DFT results

CrPbInF$_{6}$ (P3, #143) | rVV10 | C$_{44}$ 13.40 GPa | maximum site-projected spin moment 2.503 μ_B | ν$_{H}$ 0.255
Al$_{3}$CoY$_{3}$Si$_{2}$ (P$\bar{6}$2m, #189) | r²SCAN | DOS within ~0.2 eV of E$_{F}$ 0.264 states/eV per atom